DFT results

3C-silicon carbide, Fe on the Si site (FeSi), M_tot = 4 μ_B at q = 0, M_tot = 5 μ_B at q = -1 | r2SCAN meta-GGA (remark: this method missed its lab check) | transition level above valence band (0/-1) 0.92 eV | transition level below conduction band (0/-1) 0.80 eV
vacancy of Mo beside O on Se's site in free-standing monolayer 2H-MoSe2 | r2SCAN+rVV10 (remark: such values missed their lab check) | transition level above valence band (-1/-2) 1.76 eV | transition level below conduction band (-1/-2) -0.19 eV | transition level relative to the vacuum level (-1/-2) -3.82 eV